{"formula": "double perovskite Sr₂CaIrO₆", "case": "calculated at 300 K", "xc": "r²SCAN", "frequency at 50% cumulative lattice thermal conductivity [cm^-1]": 55, "frequency at 90% cumulative lattice thermal conductivity [cm^-1]": 129}
{"formula": "BaAg2Ge2", "sg": "I4/mmm", "xc": "r²SCAN", "maximum phonon wavenumber [cm^-1]": 200, "phonon band centre [cm^-1]": 105, "Θ_D from the first moment of the phonon DOS [K]": 202, "largest gap in the phonon spectrum [cm^-1]": 35, "zero-point energy [meV/atom]": 19.6, "isochoric specific heat capacity (298 K) [kJ/(kg K)]": 0.244}
{"formula": "Al4Sb3As", "sg": "P-43m", "case": "holes", "xc": "PBEsol on HSE06 bands with spin–orbit coupling", "highest phonon energy ħω_max [meV]": 43}
{"formula": "Ag7ScF12", "sg": "R-3", "xc": "r²SCAN", "root-mean-square displacement of Ag along one axis at 298 K [Å]": 0.147, "root-mean-square displacement of Sc along one axis at 298 K [Å]": 0.120, "root-mean-square displacement of F along one axis at 298 K [Å]": 0.180}
{"formula": "CuZnF₄", "sg": "C2/c, #15", "case": "calculated at 300 K", "xc": "r²SCAN", "median speed of heat-carrying phonons along the lowest-κ direction [km s⁻¹]": 1.4, "κ-weighted median phonon lifetime for transport along the least conductive direction [ps]": 4.5}
{"formula": "Bi₂CdGeO₆", "sg": "Pbcn, #60", "case": "calculated at 300 K", "xc": "r²SCAN", "100 × F_cubic/F_harmonic at classical thermal displacements": 16, "percentage contribution of four-phonon processes to the scattering of heat-carrying phonons": 16, "percentage contribution of tunneling to thermal conductivity": 47}
{"formula": "C₉H₉Br₂CuN₂", "sg": "C2/m, #12", "xc": "r²SCAN with spin–orbit coupling", "remark": "The undoped crystal's own electrons and holes change the coefficient by 10 μV/K or more up to 10¹⁹ per cm³ at 300 K, up to 10²¹ at 600 K and up to 10²¹ at 900 K, and the second set's often at heavier doping and lower temperature too. Those values, of which some even have their sign reversed, hang on the gap, and on giving electrons and holes the same relaxation time. r2SCAN usually makes a gap too narrow. HSE06 gives these bands a gap of 1.19 eV; The holes are so heavy that they may hop rather than move in bands, which the calculation assumes", "intrinsic Seebeck coefficient along the direction of highest electrical conductivity at 300 K [μV K⁻¹]": -81, "intrinsic Seebeck coefficient along the direction of highest electrical conductivity at 600 K [μV K⁻¹]": -107, "intrinsic Seebeck coefficient along the direction of highest electrical conductivity at 900 K [μV K⁻¹]": -100, "Seebeck coefficient S of the undoped material at 300 K along the axis of second-highest conductivity [μV K⁻¹]": -548, "Seebeck coefficient S of the undoped material at 600 K along the axis of second-highest conductivity [μV K⁻¹]": -253, "Seebeck coefficient S of the undoped material at 900 K along the axis of second-highest conductivity [μV K⁻¹]": -152}
{"formula": "NiGe(BO₃)₂", "sg": "R-3, #148", "case": "calculated at 600 K", "xc": "r²SCAN+U", "frequency at 50% cumulative lattice thermal conductivity [cm^-1]": 121, "frequency at 90% cumulative lattice thermal conductivity [cm^-1]": 281}
{"formula": "Cu2ZnGeSe2S2", "sg": "Pmn21", "xc": "r²SCAN", "nearest-neighbour Ge–S distance [Å]": 2.26, "nearest-neighbour Cu–S distance [Å]": 2.27, "nearest-neighbour Zn–S distance [Å]": 2.33, "nearest-neighbour Ge–Se distance [Å]": 2.38}
{"formula": "CuScHfSe₄", "sg": "Imma, #74", "case": "conduction-band electrons", "xc": "r²SCAN with spin–orbit coupling", "remark": "The undoped crystal's own electrons and holes change the coefficient by 10 μV/K or more up to 10¹⁹ per cm³ at 300 K, up to 10¹⁹ at 600 K and up to 10²⁰ at 900 K, and the second set's often at heavier doping and lower temperature too. Those values hang on the gap, and on giving electrons and holes the same relaxation time. r2SCAN usually makes a gap too narrow. HSE06 gives these bands a gap of 0.47 eV", "thermoelectric power at 300 K and a carrier density of 1e+18 cm⁻³ [μV K⁻¹]": -33, "thermoelectric power at 300 K and a carrier density of 1e+19 cm⁻³ [μV K⁻¹]": -103, "thermoelectric power at 300 K and a carrier density of 1e+20 cm⁻³ [μV K⁻¹]": -47}
{"formula": "Zn2VO(PO4)2", "sg": "I4cm", "xc": "HSE06", "high-frequency relative permittivity": 2.74, "optical index n": 1.66, "double refraction": 0.034, "reflectance R (hν < E_g)": 0.061, "electronic polarisability [Å³ per formula unit]": 15.8}
{"formula": "ZrSe2S", "sg": "P21/m", "xc": "r²SCAN+rVV10", "maximum phonon wavenumber [cm^-1]": 356, "frequency of the uppermost LO branch as q → 0 [cm^-1]": 356, "phonon band centre [cm^-1]": 180, "Θ_D from the first moment of the phonon DOS [K]": 346, "largest gap in the phonon spectrum [cm^-1]": 8, "zero-point energy [meV/atom]": 33.6}